Within r2SCAN+rVV10, AgAl5S8 (P-42m) is found to have an average volume per atom of 21 Å3/atom.
Bi2NiO4 (P42/mbc) was studied in r2SCAN, where its average volume per atom equals 16 Å3/atom.